PET-OMat-S (machine-learned potential) gives ordered In0.5Al0.5Sb (R3m) a formation energy of -0.11 eV per atom.
MACE-MPA-0+D3(BJ) (machine-learned potential) predicts that ordered Si0.5Ge0.5S2 (Pbcm) (2/2 SL) has a mean atomic volume of 24.6 Å³/atom.
PET-OMAD-S (machine-learned potential) predicts that AgPt intermetallic (Pmmm) (3/3 SL) has a mean atomic volume of 15.7 Å³/atom.
PBE predicts that cobalt nickel phosphide (CoNiP2) (P-3m1) has an electronic density of states near the Fermi level (within about 0.4 eV) of 0.591 states/eV per atom and a highest phonon frequency at q = 0 for the cell used in the calculation of 324.0 cm⁻¹.
GFN1-xTB (tight binding) predicts that AlGaP2 (P-4m2) (3 + 3 superlattice) has a mean atomic volume of 21.9 Å³/atom.
PBE predicts that La4Sb2F4BrCl (Pmm2) (2/2 SL) has a mean atomic volume of 23.0 Å³/atom.
PBE+D3(BJ) gives a nanosheet of VTeSe an a-axis length of 3.420 angstrom, a ⟨d_NN⟩ of 2.558 angstrom and a thickness d from the bottommost to the topmost atom of 3.354 angstrom.
SCAN predicts that rock-salt AlAs has an electronic density of states near the Fermi level (within about 0.4 eV) of 0.355 states/eV per atom.